DFT results

Q: What does revPBE give for a (111)-oriented face-centered cubic Pd surface (4.6 Å slab)?
A: The calculated E_gap is 0.00 eV.
As measured, bulk Pd (Fm-3m) has a band gap of 0 eV (a metal, no gap).

Q: What does PBE give for the (11-20) surface of Al2CO [R3m] (6.5 Å film) (remark: doubtful: it includes the strain energy of another functional's geometry)?
A: The surface energy σ is 1.35 J/m^2.

Task: estimate the PBE+D3 result for a F dopant on a S site (site 2 of 2) in AlPS4 [No. 16] (sublattice concentration 1/16).
Answer: total magnetization of the cell 1 μ_B and maximum spin magnetic moment on a single atom 0.404 μ_B

Q: What does SevenNet-l3i5 (machine-learned potential) give for HfGeTi2O8 [No. 119]?
A: The volume is 11.8 Å³ per atom.

Task: estimate the PBE result for CuInO2 [No. 156].
Answer: density of states within about 0.2 eV of the Fermi energy 0.450 states/eV per atom and Fermi velocity averaged over the Fermi surface 1.859 10⁵ m/s

Task: estimate the PBE result for Eu3LuHg2Cd2 [No. 115] (remark: doubtful).
Answer: density of states within about 0.4 eV of the Fermi energy 1.692 states/eV per atom and spin polarisation near the Fermi level 64.30 %

Q: What does r2SCAN+rVV10 give for a (001)-oriented ordered Hf0.2Ti0.8N surface [No. 71] (22.7 Å slab)?
A: The electron work function is 3.00 eV.

Q: What does PBEsol give for TiMoN2 [No. 164]?
A: The elastic tensor component C13 is 183.6 GPa, the elastic tensor component C33 is 798.0 GPa, the elastic tensor component C44 is 271.9 GPa, the Poisson's ratio (Hill) is 0.223, the polycrystalline longitudinal elastic wave velocity vl is 9.282 km/s and the polycrystalline shear wave velocity is 5.543 km/s.

Task: estimate the MACE-MPA-0+D3(BJ) (machine-learned potential) result for a Zn dopant on an In site (4-fold site) in ordered InGa0.5Al0.5O3 [No. 8] (sublattice concentration 1/6).
Answer: ΔE_sub 0.68 eV

Q: What does PBE give for ordered Ta0.5Nb0.5C [No. 166]?
A: The lattice parameter a is 3.168 Å and the unit-cell parameter c is 15.54 Å.

Q: What does PBE+D3(BJ) give for a P dopant on a S site in ordered CdS0.5Se0.5 [No. 115] (biaxial ε∥ = +3% on (001), doping level 1/8) (remark: doubtful: it includes the strain energy of another functional's geometry)?
A: The ΔE_sub is 2.38 eV.

Task: estimate the PBEsol result for a (010)-oriented PtPdSi2 surface [No. 31] (16.7 Å slab).
Answer: average nearest-neighbor distance 2.413 Å, slab thickness between the outermost nuclei 15.62 Å and shortest nearest-neighbor distance 2.373 Å

Q: What does PBEsol give for N substituting for O in TiO2-II [Pbcn] (1 in 16)?
A: The total magnetization of the cell is 1 μ_B and the maximum spin magnetic moment on a single atom is 0.540 μ_B.

Task: estimate the r2SCAN result for a (010)-oriented Hf4NbC3N2 surface [No. 44] (4.5 Å slab) (remark: doubtful).
Answer: density of states within about 0.2 eV of the Fermi energy 0.194 states/eV per atom

Q: What does PBE+D3(BJ) give for a P dopant on a C site in Si2CGe [No. 31] (12.5% P substitution)?
A: The density of states within about 0.4 eV of the Fermi energy is 0.128 states/eV per atom.

Task: estimate the r2SCAN result for a (11-20)-oriented SrAlGe surface [No. 187] (12.9 Å slab).
Answer: electron work function 3.75 eV

Q: What does PW91 give for a (001)-oriented S-phase MgCuAl2 surface (3.6 Å slab)?
A: The electron work function is 4.11 eV.

Q: What does PBEsol give for LaAlO3 [Imma]?
A: The lattice parameter a is 5.339 Å, the b-axis length is 7.540 Å and the unit-cell parameter c is 5.363 Å.

Q: What does r2SCAN give for Au substituting for Rh in RhAl3 [P4/mmm] (1 in 8)?
A: The density of states within about 0.4 eV of the Fermi energy is 0.376 states/eV per atom.

Task: estimate the r2SCAN result for ZnAlGaSe4 [No. 82].
Answer: volume 24.2 Å³ per atom

Task: estimate the rev-vdW-DF2 result for SnZnS2 [R3m].
Answer: calculated direct gap Eg,dir 1.059 eV

Q: What does PBEsol give for the (100) surface of orthorhombic OsB2 [Pmmn] (7.2 Å film)?
A: The average nearest-neighbor distance is 1.896 Å, the slab thickness between the outermost nuclei is 5.644 Å and the shortest nearest-neighbor distance is 1.727 Å.

Q: What does PBEsol give for a (110) film of Li3Mg2 (about 9 Å thick, with cadmium in place of the outermost lithium)?
A: The electron work function is 4.05 eV.

Q: What does PBE+rVV10L give for ordered Ga0.5In0.5N [No. 156]?
A: The calculated energy gap between occupied and unoccupied states is 0.306 eV.

Q: What does LDA give for a sheet of ordered Zr0.75Ti0.25Se2 [No. 25] (N = 2 layers) (remark: doubtful)?
A: The ionization energy is 5.90 eV.

Task: estimate the PBEsol result for the (100) surface of Sr2Ca2Bi2O [Imm2] (4.8 Å film).
Answer: surface energy σ 0.60 J/m^2

Task: estimate the r2SCAN+SOC result for neutral antisite Hf on the Zr sublattice (site 1 of 2) in HfZr3CN3 [No. 47] (32-atom cell, chemical potentials of the pure elements) (remark: doubtful: it includes the strain energy of another functional's geometry).
Answer: energy of formation -0.01 eV

Task: estimate the LDA result for a (11-20)-oriented ordered In0.5Al0.5As0.5Sb0.5 surface [No. 156] (4.3 Å slab).
Answer: conduction band minimum below the vacuum level 3.83 eV

Q: What does PBEsol give for a neutral Al vacancy (site 3 of 4) in InGaAl4N6 [No. 8] (supercell of 24 atoms) (remark: doubtful: the moment doesn't fit the electron count, so bands are partly filled on this k-mesh)?
A: The total magnetization of the cell is 2.506 μ_B and the maximum spin magnetic moment on a single atom is 0.495 μ_B.

Task: estimate the PBEsol+D3(BJ) result for a (0001)-oriented Ti2O3 surface [No. 167] (11.5 Å slab).
Answer: surface energy σ 2.44 J/m^2

Q: What does r2SCAN give for a (001)-oriented rock-salt ThN surface [No. 225] (10.2 Å slab)?
A: The electron work function is 2.54 eV.
As measured, ThN (Fm-3m) has a work function of 3.1 eV.

Q: What does optB86b-vdW give for a S dopant on a Se site (site 3 of 4) in ordered InTe0.5Se0.5 [No. 1] (sublattice concentration 1/8) (remark: doubtful: it includes the strain energy of another functional's geometry)?
A: The ΔE_sub is -0.19 eV.